Simulation summary

Crystal; System; Method; Remark; Transition level below conduction band (+1/-1) [eV]
nitrogen substituting for oxygen in amorphous indium gallium zinc oxide (In:Ga:Zn = 2:2:1); O site originally coordinated by Ga (1.79 Å) and two In (2.10 and 2.12 Å); HSE06; "a learned potential made the glass; not checked against measurements, and a related check on crystals missed; the RPA puts such levels lower in energy; one site in one model"; 1.11